DFT results

r²SCAN ΔSCF on r²SCAN+rVV10 geometries predicts that a C atom (in C5H13O2Si; bonded to 3 H and C) of the adsorbed product of the step O-H* + Si(nPr)(OMe)3 → O-Si(nPr)(OMe)2* + MeOH on OH-terminated amorphous SiO2 (4.1 OH nm⁻²) (coverage 0.69 per nm²) (remark: not checked against measurements; one small patch, and a learned potential made the glass; the surface is metastable, as it has a lower form; the product may have lower forms) has a core-level C 1s binding-energy shift (relative to C bonded to 3 H and C in gaseous Si(nPr)(OMe)3) of 0.27 eV, an initial-state part of the C 1s shift (relative to C bonded to 3 H and C in gaseous Si(nPr)(OMe)3) of 0.69 eV and a final-state (screening) part of the C 1s shift (relative to C bonded to 3 H and C in gaseous Si(nPr)(OMe)3) of -0.42 eV.

RPBE ΔSCF on r²SCAN+rVV10 geometries predicts that a C atom (bonded to H, 2 C and Hf; one of 5 alike) of intact adsorbed HfCp(NMe2)3 on Mo(110) (clean surface) (coverage 0.89 per nm²) (remark: not checked against measurements; the hole is probably overscreened in this small cell; a charge-transfer final state, so the main line may lie higher) has a core-level C 1s binding-energy shift (relative to C bonded to H, 2 C and Hf in gaseous HfCp(NMe2)3, after adding the adsorbate-free surface's work function) of -0.15 eV.

r²SCAN ΔSCF on r²SCAN+rVV10 geometries gives a C atom (in C6H18N3Ti; bonded to 3 H and N; one of 6 alike) of the adsorbed product of the step Si-H* + Ti(NMe2)4 → Si-Ti(NMe2)3* + HNMe2 on H/Si(100)-(2×1) (1 ML, one H per dimer atom) (coverage 0.85 per nm²) (remark: not checked against measurements; the product may have lower forms) a core-level C 1s binding-energy shift (relative to C bonded to 3 H and N in gaseous Ti(NMe2)4) of 0.06 eV, an initial-state part of the C 1s shift (relative to C bonded to 3 H and N in gaseous Ti(NMe2)4) of 1.08 eV and a final-state (screening) part of the C 1s shift (relative to C bonded to 3 H and N in gaseous Ti(NMe2)4) of -1.02 eV.

r²SCAN ΔSCF on r²SCAN+rVV10 geometries gives a C atom (in C3H7Cl2Si; bonded to 3 H and C) of reacted Si(nPr)Cl3 (split into C3H7Cl2Si (on Ru) and Cl (on Ru)) on bare Ru(0001) (coverage 0.99 per nm²) (remark: not checked against measurements; other products may be lower; the hole is probably overscreened in this small cell; a charge-transfer final state, so the main line may lie higher) a core-level C 1s binding-energy shift (relative to C bonded to 3 H and C in gaseous Si(nPr)Cl3, after adding the adsorbate-free surface's work function) of -0.92 eV and a final-state (screening) part of the C 1s shift (relative to C bonded to 3 H and C in gaseous Si(nPr)Cl3, after adding the adsorbate-free surface's work function) of -1.30 eV.

PBEsol ΔSCF on r²SCAN+rVV10 geometries predicts that a C atom (in C4H12NSi; bonded to 3 H and C; one of 2 alike) of reacted SiH3(NEt2) (split into C4H12NSi (on Al and O) and H (on Al)) on bare α-Al2O3(0001) (coverage 0.73 per nm²) (remark: not checked against measurements; other products may be lower) has a core-level C 1s binding-energy shift (relative to C bonded to 3 H and C in gaseous SiH3(NEt2)) of -0.51 eV.

HSE06 ΔSCF on r²SCAN+rVV10 geometries predicts that a C atom (in CH3O; bonded to 3 H and O) of reacted SiMe3(OMe) (split into C3H9Si (on O) and CH3O (on Hf)) on OH-terminated m-HfO2(-111) (terminal OH: 2.3 nm⁻², bridging OH: 2.3 nm⁻²) (coverage 0.76 per nm²) (remark: not checked against measurements; other products may be lower) has a core-level C 1s binding-energy shift (relative to C bonded to 3 H and O in gaseous SiMe3(OMe)) of -0.94 eV.

r²SCAN ΔSCF on r²SCAN+rVV10 geometries gives a C atom (in C9H15Pt; bonded to 3 C and Pt) of the adsorbed product of the step Pt(MeCp)Me3 → C9H15Pt* + H* (Pt(MeCp)Me3 dissociates at a C-H bond of the ring's methyl) on Ir(111), with a quarter layer of O in fcc hollows (2×2) (coverage 0.98 per nm²) (remark: not checked against measurements; the product may have lower forms) a core-level C 1s binding-energy shift (relative to C bonded to 3 C and Pt in gaseous Pt(MeCp)Me3, after adding the adsorbate-free surface's work function) of -0.29 eV, an initial-state part of the C 1s shift (relative to C bonded to 3 C and Pt in gaseous Pt(MeCp)Me3, after adding the adsorbate-free surface's work function) of 1.84 eV and a final-state (screening) part of the C 1s shift (relative to C bonded to 3 C and Pt in gaseous Pt(MeCp)Me3, after adding the adsorbate-free surface's work function) of -2.13 eV.

RPBE ΔSCF on r²SCAN+rVV10 geometries gives a C atom (bonded to 2 H, C and S) of intact adsorbed BuSH on clean RuAl(110) surface (coverage 1.00 per nm²) (remark: not checked against measurements; at best metastable, as a reacted form is lower) a core-level C 1s binding-energy shift (relative to C bonded to 2 H, C and S in gaseous BuSH, after adding the adsorbate-free surface's work function) of -1.66 eV.

r²SCAN ΔSCF on r²SCAN+rVV10 geometries predicts that a C atom (bonded to H and 2 C; one of 3 alike) of intact adsorbed pyridine on amorphous Si3N4 with 4.3 NH2 and 4.3 NH per nm² (coverage 0.86 per nm²) (remark: not checked against measurements; one small patch, and a learned potential made the glass; the surface is metastable, as it has a lower form; less sure, as electrons probably drifted into a level that the hole pulls down) has a core-level C 1s binding-energy shift (relative to C bonded to H and 2 C in gaseous pyridine, 1.39 and 1.39 Å from its heavy neighbours) of -1.00 eV and a final-state (screening) part of the C 1s shift (relative to C bonded to H and 2 C in gaseous pyridine, 1.39 and 1.39 Å from its heavy neighbours) of -1.42 eV.